Compound, System, Method, Remark, Result
amorphous oxide of Ga and Zn in the atomic ratio 1:1, "36 Ga atoms, melt-quench model no. 5, without defects", r2SCAN with semicore states, such values missed their lab check; a learned potential made the glass, mean abs(C_Q) of Ga-71 over all sites 17.5 MHz; magnitude of the ⁷¹Ga quadrupole coupling constant C_Q averaged over the 32 atoms with 4 O nearest neighbors 17.5 MHz; magnitude of the ⁷¹Ga quadrupole coupling constant C_Q averaged over the 4 atoms with 5 O nearest neighbors 16.8 MHz
amorphous oxide with a metal composition of In:Ga:Zn = 3:1:1, "14 Ga atoms, melt-quench model no. 6, without defects", LAK on r2SCAN geometries, such values missed their lab check; a learned potential made the glass, mean abs(C_Q) of Ga-71 over all sites 15.8 MHz; magnitude of the ⁷¹Ga quadrupole coupling constant C_Q averaged over the 10 atoms with 4 O nearest neighbors 16.0 MHz; magnitude of the ⁷¹Ga quadrupole coupling constant C_Q averaged over the 4 atoms with 5 O nearest neighbors 15.4 MHz